Calculated properties

Within HSE06 hybrid DFT, a (010) slab of Cu3AsS4 (Pmn2_1) (Cu2S2 termination above CuAsS2, from the bulk band edges) is found to have an electron affinity of 4.60 eV.